TaGe (F-43m, cubic) by AM05 -> density of states N(E) averaged over approximately EF ± 0.2 eV 0.816 states/eV per atom, average electron speed at the Fermi level 3.818 10⁵ m/s
HfTi3O8 (Pmmm, orthorhombic), -0.8% uniaxial strain parallel to [010] by GFN1-xTB (tight binding) -> average volume per atom 10 Å3/atom
gallium phosphide, applied [110]–[001] shear of +1.5% by DFT-LDA -> harmonic mean of the directional hole effective masses 0.212 m_e; vs observed: unstrained GaP (sphalerite, F-43m): hole mass 0.67 m_e
Al2AsSb (R3m) by PBE+D3(BJ) -> electron band mass 0.11 m_e